First-principles data

Formula  Theory  Remark  Result
trigonal BaMg₂Bi₂ (0001)/hexagonal Na₃P (0001) junction  r2SCAN+rVV10  -  work of separation 1.29 J/m²; shortest distance across 2.60 Å; interface dipole 1.82 eV
rhombohedral BaTiO₃ (11-20)/cubic GaP (110) junction  r2SCAN+rVV10  -  work of separation 1.29 J/m²; shortest distance across 1.97 Å; interface dipole -1.81 eV
V₂O₅ (001) (shcherbinaite structure)–Rh (111) interface  r2SCAN+rVV10  this method failed a lab check: a work of adhesion's change between two substrates  work of separation 0.930 J/m²; work of adhesion (at most twice the metal's surface energy) 0.933 J/m²; contact angle 131 degrees
Fm-3m SrTe(100) on I4/mmm Sr4P2O(001)  r2SCAN+rVV10  -  work of separation 0.987 J/m²; shortest distance across 3.13 Å; interface dipole 0.890 eV
hexagonal Mg (10-10)/cubic NaH (100) junction  r2SCAN+rVV10  this method failed a lab check: work of separation  work of separation 0.325 J/m²
tetragonal CoSn₂ (110)/hexagonal Be (0001) junction, fit 2  r2SCAN+rVV10  -  work of separation 1.61 J/m²; shortest distance across 2.19 Å; contact potential -0.920 eV
monoclinic LaNbO₄ (110)/orthorhombic Cu₂MgSiSe₄ (010) junction  r2SCAN+rVV10  -  work of separation 0.544 J/m²; shortest distance across 1.98 Å; interface dipole -1.19 eV
P63/mmc MoS2(0001) on P4/nmm SnO(001)  r2SCAN+rVV10  -  work of separation 0.279 J/m²; shortest distance across 3.81 Å; interface dipole 0.327 eV
tetragonal NbIr (101)/rhombohedral Ga₂O₃ (0001) junction  r2SCAN+rVV10  this method failed a lab check: work of separation  work of separation 2.49 J/m²
hexagonal Ba₄Ta₂O₉ (10-10)/cubic BaSnO₃ (110) junction  r2SCAN+rVV10  -  work of separation 0.738 J/m²; shortest distance across 2.56 Å; interface dipole -1.05 eV
hexagonal Ti₂AlN (0001)/monoclinic GdNbO₄ (110) junction  r2SCAN+rVV10  this method failed a lab check: work of separation  work of separation 1.84 J/m²
cubic Ag (111)/rhombohedral Bi₂Te₃ (0001) junction  r2SCAN+rVV10  this method failed a lab check: work of separation  work of separation 0.789 J/m²